Task: estimate the RPBE//rev-vdW-DF2 result for the reaction Ru(C2H5)Cp(CO)2* → Ru(C2H5)Cp(CO)* + CO* on Ru(10-15) precovered with 8.9 NH per nm² (1.69 nm² cell) (remark: it binds differently on the clean surface).
Answer: energy of the transition state less that on the clean surface, both relative to the gas 2.28 eV